Q: What does DFT (PBEsol) give for hexagonal LiAlPI (space group P63mc) (+2% equibiaxial strain in (0001), other strain components zero)?
A: The avg. NN distance rNN is 2.441 angstrom, the minimum first-shell distance around Li is 2.507 angstrom and the longest Li–neighbour distance in the first coordination sphere is 2.507 angstrom.

Q: What does DFT (PBEsol) give for tetragonal Ca2Pb3Sn3 (space group P-4m2) (+1.5% equibiaxial strain in (001), other strain components zero)?
A: The avg. NN distance rNN is 3.392 angstrom, the minimum first-shell distance around Sn is 3.381 angstrom and the longest Sn–neighbour distance in the first coordination sphere is 3.440 angstrom.

Task: estimate the DFT (PBE) result for a sheet of Pd2TeSeS2 (-1% biaxial strain in its plane).
Answer: avg. NN distance rNN 2.340 angstrom, geometric thickness (center to center of the outermost atoms) 1.663 angstrom, minimum first-shell distance around Se 2.285 angstrom and longest Se–neighbour distance in the first coordination sphere 2.455 angstrom

Task: estimate the DFT (r2SCAN) result for TlCaBr3 (space group Pm-3m) (on the lattice of CsCaBr3).
Answer: avg. NN distance rNN 3.094 angstrom and ⟨d⟩ from the Tl site to its 12 NNs 4.041 angstrom

Task: estimate the DFT (r2SCAN) result for tetragonal Cs3CuF5 (space group P4/mbm) (under uniaxial strain of +3% in the [110] direction, other dimensions fixed).
Answer: avg. NN distance rNN 2.378 angstrom, minimum first-shell distance around Cs 2.877 angstrom and longest Cs–neighbour distance in the first coordination sphere 3.436 angstrom

Task: estimate the DFT-LDA result for hexagonal AgLiO (space group P63/mmc) (lattice parameters set to NaLiO values).
Answer: avg. NN distance rNN 2.078 angstrom and ⟨d⟩ from the Ag site to its 12 NNs 2.479 angstrom

Q: What does DFT (PBEsol) give for triclinic Cd2Sn2S3Se (space group P1) (lattice parameters set to Pb2Sn2S3Se values)?
A: The avg. NN distance rNN is 2.621 angstrom and the ⟨d⟩ from the Cd site to its 6 NNs is 2.899 angstrom.

Q: What does DFT (PBE) give for Pt6ZnAl (space group P4/mmm) (on the lattice of Pt6ZnSn)?
A: The avg. NN distance rNN is 2.807 angstrom and the ⟨d⟩ from the Al site to its 12 NNs is 2.815 angstrom.